Calculated properties

Tin substituting for germanium (Sn_Ge) in a sheet of GeGaSbTe4 (1-in-4 replacement) was studied in DFT-PBEsol (remark: doubtful), where its work function φ equals 4.82 eV.

ilmenite-type ZnGeO3(11-20) (10.0 Å thick film) was studied in DFT-PBEsol (remark: doubtful: the cells may differ in a second way, such as a distortion that only some of them made, so their differences needn't come from the stated change), where its ionisation energy equals 7.33 eV.